Simulation summary

When the reaction OH* + toluidine → C7H8N* + H2O (toluidine = p-toluidine) on amorphous HfO2 with 6.7 OH/nm² (lateral cell area 1.19 nm², under 10 Pa of gas) is calculated with transition-state theory on rev-vdW-DF2//r2SCAN+rVV10 (remark: this method missed its lab check on sticking probabilities; one patch of a glass that a learned potential made), the log10 of the net rate per site in s⁻¹, ignoring competing reactions (150 °C) is -4.5, the log10 of the net rate per site in s⁻¹, ignoring competing reactions (250 °C) is -3.1, the log10 of the net rate per site in s⁻¹, ignoring competing reactions (350 °C) is -2.2 and the log10 of the net rate per site in s⁻¹, ignoring competing reactions (450 °C) is -1.6.